DFT results

Within r2SCAN meta-GGA, Si3Ge:Pb (P-4m2, [Pb] = 3.8×10²⁰ cm⁻³, 1.04% of Si sites) (chemically ordered alloy, neutral supercell dopants, site coordinated by 2 Si + 2 Ge, host r2SCAN lattice constants, mm2 site symmetry) (remark: not checked against measurements; another form is close in energy, and other methods may prefer it) is found to have a c-axis lattice strain upon cell relaxation of 0.192 %, a fractional change in lattice spacing normal to c if the supercell were relaxed of 0.191 %, a lattice strain Δa/a0 normalised by the number of dopant atoms per unit volume of 5.09 Å³ and a calculated change in Eg due only to the lattice strain from the dopants of 0.013 eV.